formula & case & method & remark & result \\
\hline
bare cobalt(0001) & reaction Hf(NMe2)4 → C8H23HfN4* + H* (by C-H scission; Hf(NMe2)4 = tetrakis(dimethylamido)hafnium) at a full inhibitor layer of (dimethylamino)trimethylsilane (bound by SiMe3(NMe2) → SiC5H14N* + ½ H2; 2.0 per nm²), cell footprint 1.47 nm², gas pressure set to 10 Pa & transition-state theory on rev-vdW-DF2//r2SCAN+rVV10 & not checked against measurements; an unconfirmed saddle; the inhibitors move aside, over an unknown barrier; with estimated vibrations & Arrhenius parameter E_a for the rate constant from the adsorbed state at 250 °C 0.99 eV; log10 k_fwd (k_fwd in s⁻¹, adsorbed reactant) at 250 °C 0.3; log10(k_rev/s⁻¹) at 250 °C 9.1; log10 γ (γ = reaction probability per collision) at 250 °C -12.9 \\
bare W(110) & reaction Hf(NEtMe)4 → C12H31HfN4* + H* (by C-H scission; Hf(NEtMe)4 = tetrakis(ethylmethylamido)hafnium) at a full inhibitor layer of ethanol (bound by EtOH → C2H5O* + ½ H2; 6.7 per nm²), less one molecule per cell,, 1.48 nm² cell, gas at 10 Pa & transition-state theory on r2SCAN+rVV10 & not checked against measurements; the reference layer relaxed to a lower form; with estimated vibrations & Arrhenius parameter E_a for the rate constant from the adsorbed state at 250 °C 1.58 eV; log10 of the pre-exponential factor for the reaction from the adsorbed state in s⁻¹ at 250 °C 9.4; log10 k_fwd (k_fwd in s⁻¹, adsorbed reactant) at 250 °C -5.8; log10(k_rev/s⁻¹) at 250 °C 3.4; log10 γ (γ = reaction probability per collision) at 250 °C -19.2 \\
amorphous Si3N4 with 4.3 NH2 and 4.3 NH per nm² & reaction N-H* + RuCp2 → N-Ru(C5H5)* + CpH (RuCp2 = bis(cyclopentadienyl)ruthenium) at a full inhibitor layer of acetic acid (bound by AcOH + NH2* → C2H3O2* + NH3; 4.3 per nm²), less one molecule per cell,, 1.16 nm² cell, gas at 10 Pa & transition-state theory on rev-vdW-DF2//r2SCAN+rVV10 & not checked against measurements; its edge-sharing tetrahedra may be unusually reactive; one patch of a glass that a learned potential made; the slab has a lower form; with estimated vibrations & Arrhenius parameter E_a for the rate constant from the adsorbed state at 250 °C 3.22 eV; log10 k_fwd (k_fwd in s⁻¹, adsorbed reactant) at 250 °C -19.3; log10(k_rev/s⁻¹) at 250 °C 7.0; log10 γ (γ = reaction probability per collision) at 250 °C -30.1 \\
amorphous SiO2 with 4.1 OH/nm² & reaction O-H* + MoCl5 → O-MoCl4* + HCl at a full inhibitor layer of benzotriazole (bound by benzotriazole + OH* → C6H4N3* + H2O; 2.1 per nm²), cell footprint 1.45 nm², gas pressure set to 10 Pa & transition-state theory on HSE06-D3(BJ)//r2SCAN+rVV10 & not checked against measurements; one patch of a glass that a learned potential made; the slab has a lower form; with estimated vibrations & Arrhenius parameter E_a for the rate constant from the adsorbed state at 400 °C 1.06 eV; log10 k_fwd (k_fwd in s⁻¹, adsorbed reactant) at 400 °C 5.2; log10(k_rev/s⁻¹) at 400 °C 9.4; log10 γ (γ = reaction probability per collision) at 400 °C -4.7 \\
amorphous MoO3 with 4.1 OH per nm² (a model of molybdenum's native oxide), carrying the product of O-H* + MoO2Cl2 → O-MoO2Cl* + HCl & reaction MoO2Cl* + H2 → MoHO2* + HCl, cell footprint 1.46 nm², gas pressure set to 10 Pa & transition-state theory on HSE06-D3(BJ)//r2SCAN+rVV10 & not checked against measurements; an approximate top, which may be no true saddle; one patch of a glass that a learned potential made; the precursor's own reaction is doubtful; with estimated vibrations & Arrhenius parameter E_a for the rate constant from the adsorbed state at 250 °C 1.20 eV; log10 k_fwd (k_fwd in s⁻¹, adsorbed reactant) at 250 °C -2.2; log10(k_rev/s⁻¹) at 250 °C 9.2; log10 γ (γ = reaction probability per collision) at 250 °C -14.3 \\
amorphous Al2O3 with 7.2 OH/nm² & reaction Mo(CO)6 → Mo(CO)5* + CO at a full inhibitor layer of butylamine (bound by BuNH2 + OH* → C4H10N* + H2O; 3.6 per nm²), less one molecule per cell,, cell footprint 1.11 nm², gas pressure set to 10 Pa & transition-state theory on optB88-vdW//r2SCAN+rVV10 & not checked against measurements; an unconfirmed saddle; one patch of a glass that a learned potential made; the slab has a lower form; with estimated vibrations & Arrhenius parameter E_a for the rate constant from the adsorbed state at 250 °C 1.09 eV; log10 k_fwd (k_fwd in s⁻¹, adsorbed reactant) at 250 °C 1.8; log10(k_rev/s⁻¹) at 250 °C 12.5; log10 γ (γ = reaction probability per collision) at 250 °C -7.9 \\
amorphous HfO2 with 6.7 OH/nm² & reaction C4H12NOSi* + H2O → C4H13NOSi + OH* at a full inhibitor layer of bis(dimethylamino)dimethylsilane (bound by SiMe2(NMe2)2 + H* → SiC4H12N* + C2H7N; 1.7 per nm²), cell footprint 1.19 nm², gas pressure set to 10 Pa & transition-state theory on optB88-vdW//r2SCAN+rVV10 & r2SCAN+rVV10 missed its lab check on layers' densities and losses; one patch of a glass that a learned potential made & Arrhenius parameter E_a for the rate constant from the adsorbed state at 250 °C 0.47 eV; log10 k_fwd (k_fwd in s⁻¹, adsorbed reactant) at 250 °C 7.3; log10(k_rev/s⁻¹) at 250 °C 13.0; E_A (Arrhenius) for volatile product desorption at 250 °C 1.14 eV; log10 k_des (k_des in s⁻¹) for the gaseous product at 250 °C 8.2; log10 γ (γ = reaction probability per collision) at 250 °C -8.0 \\
bare Cu(111) & reaction Ru(EtCp)2 → C14H17Ru* + H* (by C-H scission; Ru(EtCp)2 = bis(ethylcyclopentadienyl)ruthenium) at a full inhibitor layer of trichloro(propyl)silane (bound by Si(nPr)Cl3 → SiC3H7Cl2* + Cl*; 2.0 per nm²), 1.48 nm² cell, gas at 10 Pa & transition-state theory on rev-vdW-DF2//r2SCAN+rVV10 & not checked against measurements; an unconfirmed saddle; the inhibitors move aside, over an unknown barrier; with estimated vibrations & Arrhenius parameter E_a for the rate constant from the adsorbed state at 250 °C 1.28 eV; log10 k_fwd (k_fwd in s⁻¹, adsorbed reactant) at 250 °C 1.5; log10(k_rev/s⁻¹) at 250 °C 11.8; log10 γ (γ = reaction probability per collision) at 250 °C -10.2 \\